Computed values

r2SCAN meta-GGA run on diffusion of the pair of substitutional C and a vacancy on Si sites along the (131) twin boundary in C54 TiSi2, with a the shortest axis and c the longest (remark: not checked against measurements) finished: segregation energy relative to the same defect in bulk TiSi₂ (negative = favourable) = -1.66 eV
RPBE run on diffusion of the Si vacancy along the coincidence interface of C54 TiSi2(001) with Ta-terminated WC-type TaN(0001), interface built from 7 and 19 surface cells respectively, rotated 4.2° relative to each other, TaN strain components -1.2% and -1.8%, shortest cell edge a and longest c (remark: the same calculation in r2SCAN missed its lab check; an idealized interface) finished: segregation energy relative to the same defect in bulk TiSi₂ (negative = favourable) = -1.17 eV